Computed values

the reaction SiH3CH3* → SiH2CH3* + H* on Si-terminated tetragonal WSi2(112) precovered with 18.5 W per nm², 1.24 nm² cell / rev-vdW-DF2 (remark: this method missed its lab check on clean surfaces' barriers; the barrier may be far too high, as the path may not begin at the reactant's lowest pose; the layer is metastable; the barrier may be far too high, as the top wasn't joined to the reactant; no saddle, as the path falls straight to the products) / energy of the proposed path's top relative to the gas-phase reactant -2.29 eV
reaction Ti(CH3)2Cp2* → Ti(CH3)2(Cp)* + (Cp)* on Si-terminated C54-TiSi2(111) precovered with 5.5 I per nm², 1.82 nm² surface supercell / optB88-vdW//rev-vdW-DF2 (remark: the same calculation in rev-vdW-DF2 missed its lab check on clean surfaces' barriers; DFT didn't follow the whole path) / energy of the transition state relative to the gas-phase reactant 0.65 eV
dried amorphous SiO2 substrate with exposed, strained silicon sites and 1.4 × 10¹⁴ free OH groups per cm², N atom (bonded to 2 C and Zr, and to Si of the surface; one of 2 alike) of intact adsorbed Zr(NMe2)4, adsorbate coverage of 0.69 per nm² / r²SCAN+rVV10 (remark: one small patch, and a learned potential made the glass; the surface is metastable, as it has a lower form) / bond length N-C 1.48 Å / bond length N-Zr 2.41 Å / bond length N-Si (to the surface) 1.87 Å / height above the adsorbate-free surface's top heavy atom 0.7 Å
an N dangling bond (backed by three Ga) with added F near the interface of SiO2 on the polar faces of Al0.25Ga0.75N, 1.1 Å into the Al0.25Ga0.75N from interface 2, the N face, (000-1), of Al0.25Ga0.75N against SiO2 / HISS (remark: one site in one model; the defect moves or rebonds away from this site; the site was built around H, so may be tight; a lower structure may be missing; the passivant also bonds to other atoms; not checked against measurements) / binding energy (positive if bound) relative to a free F atom (charge +1 before and after) -0.49 eV / binding energy (positive if bound) relative to a free F atom (Fermi level at the VBM of Al0.25Ga0.75N) -0.49 eV
gas-phase oxidative addition of H2 to Ir(CH2CHCH2)(CO)3 to form IrH2(CH2CHCH2)(CO)3 / PW6B95-D3(BJ) on a saddle from the learned potential OrbMol-v2 (remark: not checked against measurements; DFT didn't confirm this saddle) / transition-state electronic energy relative to the separated reactants (singlet path, step 1 of 2) 61.5 kJ/mol / transition-state electronic energy relative to the separated reactants (singlet path, step 2 of 2) 59.0 kJ/mol
reaction NiCp(NO)(g) + 2 SiH4(g) → NiSi2(s) + 2 C2H2(g) + CO(g) + 3 H2(g) + NH3(g) / CCSD(T) with measured sublimation enthalpies and rev-vdW-DF2's formation energy of the solid / reaction enthalpy at 298 K -0.03 eV
Si-O bond-breaking step in the wet etch of SiF3-OAl(OH)2(H2O) (cluster model of Al silicate) by aqueous F⁻, associative pathway, 3 additional explicit waters, etchant concentration 1 mol/L / PBE0-D3(BJ)/SMD//B3LYP-D4 (remark: this method missed its lab check; the metal has fewer neighbors than in many solids, so may react far more easily than its film; the metal may hold too few waters; forms with a further bridge, which can be much lower, were left out) / Gibbs energy barrier at 25 °C (largest rise from the reactants or any minimum reached first) 32.4 kJ/mol / log10 of the Eyring rate per bond in s⁻¹ (25 °C, 1 mol/L of etchant) 7.1
dissociation of adsorbed MoOCl3 into adsorbed MoCl3 and O on CH3-precovered Mo(110) (7.1 CH3 per nm²), 1.12 nm² surface supercell / harmonic transition-state theory on RPBE//rev-vdW-DF2 (remark: the saddle has no imaginary mode on a rigid slab; the layer rearranges into a higher form than its reference, and a lower one may exist; may be too fast, as any rise to the separated fragments isn't counted; further bonds break past the saddle) / log10 of the reaction probability per collision from the gas (300 °C, if the layer doesn't block it) -12.8
fluorinated monoclinic HfO2(-111), with 18.3 F per nm², surface F atom (bonded to Hf; 0.5 Å below the adsorbate-free surface's top heavy atom) beside intact adsorbed HNMe2, coverage 0.76 per nm² / r²SCAN+rVV10 (remark: the surface is metastable, as it has a lower form; a bond of the surface opens) / bond length F-Hf 1.91 Å
substitutional Cl at the O site in a-InGaZnO with In:Ga:Zn = 1:1:2, site-averaged / HSE06 (remark: a learned potential made the glass; not checked against measurements; some of its traps are shallow in r2SCAN, and may ionise in a larger cell) / transition level below conduction band (+1/-1) -0.92 eV
Br adatom on Br-precovered (7.4 per nm²), Si-terminated Mo3Si(110), 1.35 nm² surface supercell / rev-vdW-DF2 / shortest bond from adsorbate Br to surface Si 2.31 Å
β-Si3N4(0001) with 6.0 NH2 and 6.0 NH per nm², band of the antisymmetric N-H stretch of weakly hydrogen-bonded NH2 bonded to Si (one mode per cell) at the reacting site after the step N-H* + RuCp2 → N-Ru(C5H5)* + CpH, 1.5 nm² cell / r²SCAN+rVV10 (remark: such values missed their lab check in r2SCAN+rVV10; the product may have lower forms) / harmonic wavenumber 3594 cm-1 / harmonic wavenumber with D in place of H 2648 cm-1
a-Ga2O3 with interstitial O, mean over 4 sites with 4 Ga around the defect's anion, Fermi level at the conduction band minimum, against ½O2 / HSE06 (remark: a learned potential made the glass; not checked against measurements, and a related check on crystals missed) / formation energy (charge -2) -2.17 eV
gaseous SiMe(NC4H8), name: methyl(pyrrolidino)silicon / binary-encounter-Bethe (BEB) theory on G0W0 levels//ωB97X-D3(BJ) (remark: this method missed its lab check) / peak total electron-impact ionization cross section 20.4 Å²
initially bare monoclinic WO3(001), after replacing 0.9 O per nm² by 2 Br each, 1.08 nm² cell / r²SCAN+rVV10 / highest occupied level of the slab's upper half (relative to vacuum) -7.36 eV / lowest unoccupied level of the slab's upper half (relative to vacuum) -6.68 eV
barium difluoride (BaF2) in Fm-3m, cubic, fluorite lattice, pulled along [110], free to deform laterally and in shear / r²SCAN / volume change (at 15% tensile strain) 7.1 %